We ran r²SCAN on HSE06 geometries on a vacancy–vacancy defect pair (VY–VO) in cubic Y2O3 (space group Ia-3) (charge 0, spin 1/2, on the Y site with 6 O at a mean 2.28 Å, about C1 symmetry, nucleus: O with 3 Y at 2.18 to 2.21 Å, 3.18 Å from the atom with the most spin) (remark: this charge is never the stable one; in a test radical the isotropic part was over 25% off the all-electron value) and found that its isotropic hyperfine parameter a for ¹⁷O is -7.83 MHz and its anisotropic part b of the ¹⁷O hyperfine interaction (A∥ = a_iso + 2b) is -7.63 MHz.